{"formula": "PdSe₆I₂", "sg": "P1̄", "xc": "DD-r2SCANH with spin-orbit coupling", "excess of the least direct gap over the band gap by DD-r2SCANH [eV]": 0.00}
{"formula": "C6H4P4N2F8", "sg": "P-1", "xc": "DD-r2SCANH", "excess of the least direct gap over the band gap by DD-r2SCANH [eV]": 0.05}
{"formula": "CsGe₃As₃", "sg": "Pnma", "xc": "DD-r2SCANH with spin-orbit coupling", "excess of the least direct gap over the band gap by DD-r2SCANH [eV]": 0.04}
{"formula": "LiCd2InTe4", "sg": "I-42m", "xc": "DD-r2SCANH with spin-orbit coupling", "excess of the least direct gap over the band gap by DD-r2SCANH [eV]": 0.00}
{"formula": "wolframite InTaO4", "sg": "P2/c", "xc": "DD-r2SCANH with spin-orbit coupling", "excess of the least direct gap over the band gap by DD-r2SCANH [eV]": 0.18}
{"formula": "Ag₂B₂Se₃S", "sg": "C2", "xc": "DD-r2SCANH with spin-orbit coupling", "excess of the least direct gap over the band gap by DD-r2SCANH [eV]": 0.02}
{"formula": "Li(NH₃)BH₄ (lithium borohydride monoammoniate)", "sg": "Pnma", "xc": "DD-r2SCANH", "excess of the least direct gap over the band gap by DD-r2SCANH [eV]": 0.09}
{"formula": "CuAlSnSe₄", "sg": "I4̄", "xc": "DD-r2SCANH with spin-orbit coupling", "excess of the least direct gap over the band gap by DD-r2SCANH [eV]": 0.00}
{"formula": "chalcopyrite lithium gallium telluride", "sg": "I4̄2d", "xc": "DD-r2SCANH with spin-orbit coupling", "excess of the least direct gap over the band gap by DD-r2SCANH [eV]": 0.13}
{"formula": "AgAl₃As₂Se₂", "sg": "P4̄m2", "xc": "DD-r2SCANH with spin-orbit coupling", "excess of the least direct gap over the band gap by DD-r2SCANH [eV]": 0.00}
{"formula": "double perovskite Ba₂YSbO₆", "sg": "Fm3̄m", "xc": "DD-r2SCANH with spin-orbit coupling", "excess of the least direct gap over the band gap by DD-r2SCANH [eV]": 0.00}
{"formula": "cadmium gallate spinel", "xc": "DD-r2SCANH with spin-orbit coupling", "excess of the least direct gap over the band gap by DD-r2SCANH [eV]": 0.08}